Computed values

| Formula | Symmetry | System | Theory | Remark | Formation enthalpy [eV] |
|---|---|---|---|---|---|
| BaNiSe2 | R-3m | neutral Se vacancy, 32-atom cell, from the pure elements | GGA-PBE | doubtful: it includes the strain energy of another functional's geometry | 2.07 |
| AlGa5Se3S3 | - | neutral Se-on-Ga antisite (next to 1 Al, 2 S and 1 Se) in a sheet, 36-atom cell, from the pure elements | SevenNet-l3i5 (machine-learned potential) | - | 1.51 |
| ScInN2 | R-3m | neutral Sc vacancy, 28-atom cell, from the pure elements | LDA | doubtful: it includes the strain energy of another functional's geometry | 9.36 |
| cubic perovskite calcium titanate | - | neutral missing O atom (VO), relative to the pure elements, supercell of 40 atoms | SevenNet-0 (machine-learned potential) | - | 4.72 |
| TiV3Al2C2 | P3m1, No. 156 | neutral Al-on-vanadium antisite defect (Al_{V}) (site 1 of 3), relative to the pure elements, supercell of 32 atoms | GGA-PBEsol | - | 1.69 |
| cubic ceria | - | neutral interstitial O (O_{i}), 24-atom cell, Ce-rich growth conditions | GGA-PBEsol | - | 7.01 |
| Ni2Al5 | P6_3/mmc, No. 194 | neutral Al-on-Ni antisite defect (AlNi) (12-fold site), 28-atom cell, Ni-rich growth conditions | LDA | doubtful: it includes the strain energy of another functional's geometry | 2.53 |
| WSSe | P-6m2, No. 187 | neutral missing W atom (VW) (next to 6 Se), relative to the pure elements, supercell of 24 atoms | PBE+D3(BJ) | - | 4.75 |
| TaWS4 | P-6m2, No. 187 | neutral missing S atom (VS) (next to 3 W), relative to the pure elements, supercell of 24 atoms | MACE-MPA-0 (machine-learned potential) | doubtful: it includes the strain energy of another functional's geometry | 2.95 |
| GeSi8C3 | P3m1, No. 156 | neutral missing Si atom (VSi) (site 8 of 8), relative to the pure elements, supercell of 36 atoms | SevenNet-l3i5 (machine-learned potential) | doubtful: it relaxed to a cell whose proportions differ from the given one's by over 8% | -0.18 |
| AgAl3 | Cmmm | neutral Al vacancy (next to 2 Ag and 10 Al), 32-atom cell, Ag-rich | GGA-PBE | doubtful: it includes the strain energy of another functional's geometry | 0.54 |
| MgZn5O6 | Cm, No. 8 | neutral missing Zn atom (VZn) (site 2 of 5), relative to the pure elements, supercell of 36 atoms | BLYP | doubtful: it includes the strain energy of another functional's geometry | 5.41 |
| LiGaTe2 | R3m | neutral Te vacancy (next to 3 Ga and 1 Li), 28-atom cell, from the pure elements | AM05 | doubtful: it includes the strain energy of another functional's geometry | 2.87 |
| Rh3Si2 | P-3m1, No. 164 | neutral Si-on-Rh antisite defect (SiRh) (11-fold site), 30-atom cell, Si-rich growth conditions | MACE-MPA-0 (machine-learned potential) | - | 1.07 |
| HfSiC2 | R3m, No. 160 | neutral missing Si atom (VSi), relative to the pure elements, supercell of 28 atoms | GGA-PBEsol | doubtful: it includes the strain energy of another functional's geometry | 6.77 |
| MoPt2Si3 | Pmc2_1, No. 26 | neutral interstitial Si (Si_{i}), relative to the pure elements, supercell of 24 atoms | MACE-MPA-0 (machine-learned potential) | - | 2.28 |
| TiCrC2 | R-3m, No. 166 | neutral Ti-on-Cr antisite defect (TiCr), relative to the pure elements, supercell of 28 atoms | r²SCAN | - | -2.20 |
| B1 scandium arsenide | - | neutral Sc-on-As antisite defect (ScAs), 32-atom cell, As-rich growth conditions | GGA-PBEsol | - | 7.53 |
| YSc2In2N5 | R3m, No. 160 | neutral Y-on-In antisite defect (YIn) (site 1 of 2), relative to the pure elements, supercell of 30 atoms | r²SCAN | - | -3.92 |
| CrZn3As2Cl2 | Cmm2 | neutral As vacancy, 32-atom cell, from the pure elements | LDA | doubtful: it includes the strain energy of another functional's geometry | 1.77 |
| sinoite (disilicon dinitride oxide) | - | neutral missing N atom (VN), relative to the pure elements, supercell of 30 atoms | r²SCAN | doubtful | 6.04 |
| Bi4S3Te3 | P-1, No. 2 | neutral Bi-on-Te antisite defect (BiTe) (6-fold site), relative to the pure elements, supercell of 30 atoms | SevenNet-0+D3(BJ) (machine-learned potential) | - | 0.83 |
| Ga2Al3Sb5 | R3m | neutral Sb-on-Ga antisite (site 1 of 2), 30-atom cell, from the pure elements | SevenNet-0 (machine-learned potential) | - | 0.90 |
| Ga4Se3S | P3m1, No. 156 | neutral Ga-on-S antisite defect (GaS), relative to the pure elements, supercell of 32 atoms | LDA | doubtful: it includes the strain energy of another functional's geometry | 3.02 |